First-principles data

LAK ΔSCF on r²SCAN geometries gives a Zn atom (neighbours O at 1.84, 1.90 and 1.96 Å; nearest metal In at 2.83 Å; 2.94 Å from the defect) at an O vacancy (charge +2; the missing O was bonded to 1 In, 1 Ga and 1 Zn; nearest metals In at 2.6 Å, Zn at 2.9 Å and Zn at 3.4 Å) in amorphous InGaZnO4 with a low mass density of 5.24 g cm⁻³ (remark: not checked against measurements; a learned potential made the glass; includes a lasting rearrangement of the glass; without the cell's charged background, about 0.2 eV higher per unit of positive charge) a core-level Zn 2p binding-energy shift (relative to its element's mean in the defect-free film) of 0.76 eV.
r²SCAN+rVV10 predicts that MoF6 adsorbed on a full inhibitor layer of butylphosphonic acid (bound by BuPO3H2 + OH* → PC4H10O3* + H2O; 3.4 per nm²) on amorphous SiO2 with 4.1 OH per nm² (1.45 nm² cell) (remark: not checked against measurements; one patch of a glass that a learned potential made; the slab has a lower form) has a molecular adsorption energy (negative if bound) of -0.98 eV.